When GaInS2 (C2/c, no. 15) is calculated with HISS, the CBM effective mass is 0.27 mₑ.

When Zn4HgS4Se (Imm2, no. 44) is calculated with PBEsol, the CBM effective mass is 0.12 mₑ.

When Ga2NP (P1) is calculated with PBEsol (remark: doubtful: it relaxed to a cell whose proportions differ from the given one's by over 8%), the CBM effective mass is 0.10 mₑ.

We ran r2SCAN+SOC on Au2BaGeTe4 (I222, no. 23) (remark: doubtful: the gap is so narrow that the bands may be inverted) and found that its CBM effective mass is 0.36 mₑ.

We ran GFN1-xTB (tight binding) on Ti2Zr2SeS7 (Cm, no. 8) (remark: doubtful: the gap is so narrow that the bands may be inverted) and found that its CBM effective mass is 1.80 mₑ.

When ScKSeS (C2/m, no. 12) is calculated with PBEsol (remark: doubtful), the CBM effective mass is 0.63 mₑ.

We ran r2SCAN+D3(BJ)-ATM on AlGaB2P4 (Cm, no. 8) and found that its CBM effective mass is 0.37 mₑ.

When Al2GeO5 (Cmcm, no. 63) is calculated with PBEsol, the CBM effective mass is 0.43 mₑ.

We ran TASK on AuAsO4 (I-4, no. 82) (remark: doubtful) and found that its CBM effective mass is 5.89 mₑ.

When Bi5SbTe9 (Cm) is calculated with rev-vdW-DF2 (remark: doubtful: the gap is so narrow that the bands may be inverted), the CBM effective mass is 0.09 mₑ.

We ran HSE12 on a two-dimensional structure of AsSeCl (C2/m, no. 12) (3 ML) and found that its CBM effective mass is 0.45 mₑ.

When La2GeI2 (R-3m) is calculated with r2SCAN+D3(BJ), the CBM effective mass is 0.47 mₑ.

When AuCuRb2Cl2Br4 (I4/mmm, no. 139) is calculated with r2SCAN+SOC, the CBM effective mass is 0.26 mₑ.

We ran rev-vdW-DF2 on a two-dimensional structure of 1T-SnSSe (3 ML) and found that its CBM effective mass is 0.37 mₑ.

When Al3InP2Sb2 (R3m, no. 160) is calculated with PBEsol, the CBM effective mass is 0.11 mₑ.

We ran r²SCAN on InAlGaN3 (Cc, no. 9) and found that its CBM effective mass is 0.19 mₑ.